Computed values

Q: What does r2SCAN give for a (010)-oriented orthorhombic BiSc2Te surface (Pbcm, orthorhombic)?
A: The surface energy per unit area is 0.8 J/m2.

Q: What does r²SCAN+rVV10 give for the (201) surface of Sb2AsSe (Cm)?
A: The surface energy per unit area is 0.2 J/m2.

Task: estimate the r2SCAN result for a (001)-oriented orthorhombic Be2AsN3 surface (Cmc2_1, orthorhombic) (remark: may be polar).
Answer: surface energy per unit area 2.1 J/m2

Task: estimate the r2SCAN result for a (010)-oriented orthorhombic Ir2Tc surface (Cmcm, orthorhombic).
Answer: surface energy per unit area 3.1 J/m2

Task: estimate the PBEsol result for the (011) surface of Ti2Te (Pnma).
Answer: surface energy per unit area 1.2 J/m2

Task: estimate the r2SCAN result for a (010)-oriented monoclinic Hf2S3 surface (C2/m, monoclinic).
Answer: surface energy per unit area 0.8 J/m2

Q: What does r2SCAN give for a (010)-oriented orthorhombic Zr3SiC surface (Cmcm, orthorhombic)?
A: The surface energy per unit area is 2.0 J/m2.

Task: estimate the r2SCAN result for a (0001)-oriented trigonal Ga2Cr3VC2 surface (P3m1, trigonal) (no spin).
Answer: surface energy per unit area 2.5 J/m2

Q: What does r2SCAN give for the (101) surface of HoGa6 (P4/nbm)?
A: The surface energy per unit area is 0.9 J/m2.

Q: What does r2SCAN give for the (11-1) surface of Ba8Sr7WO4(O2)14 (P1)?
A: The surface energy per unit area is 0.3 J/m2.

Q: What does r2SCAN give for a (201)-oriented orthorhombic GaZnAgS3 surface (C222_1, orthorhombic)?
A: The surface energy per unit area is 0.5 J/m2.

Q: What does r2SCAN give for a (11-22)-oriented hexagonal Co4UB surface (P6/mmm, hexagonal)?
A: The surface energy per unit area is 2.4 J/m2.

Task: estimate the r²SCAN+rVV10 result for a (111)-oriented cubic Nb3Sb2Te5 surface (I-43m, cubic) (remark: may be polar).
Answer: surface energy per unit area 1.1 J/m2

Task: estimate the r2SCAN result for a (110)-oriented Cr3Si-type AlMo3 surface.
Answer: surface energy per unit area 3.0 J/m2

Task: estimate the r2SCAN result for a (01-12)-oriented rhombohedral CuNa6Ge2 surface (R-3m, rhombohedral).
Answer: surface energy per unit area 0.4 J/m2

Q: What does r2SCAN give for the (111) surface of Ba2Cu2O3 (C2/m)?
A: The surface energy per unit area is 0.4 J/m2.